DFT results

Within r2SCAN, the neutral point defect Mn_I in Mn2GeI6 (P-31m, No. 162) (periodic cell with 27 atoms) (remark: not the ground state) is found to have a total spin moment per cell of 32 μB and a largest on-site spin moment of 4.611 μB.

Within PBEsol, the (110) face of W5Mo (C2/m, No. 12) (t_film = 9.0 Å) is found to have a surface energy σ of 4.03 J/m2.

L12 VPt3 was studied in MS1, where its average DOS within approximately ±0.4 eV of the Fermi level equals 1.013 states/eV per atom, its spin polarisation in the vicinity of the Fermi level equals 69.35 % and its largest on-site spin moment equals 1.630 μB. Experimentally, VPt3 (phase not stated) has an ordered moment of 1 μB (for V, 1.7 K, atomically ordered).

Within HSE06, MgPb3S2SeTe (I4mm, No. 107) (remark: doubtful: it includes the strain energy of another functional's geometry) is found to have an energy relative to the composition-weighted average of Pb4S2SeTe and Mg4S2SeTe in their P4mm forms of 43.56 meV/atom.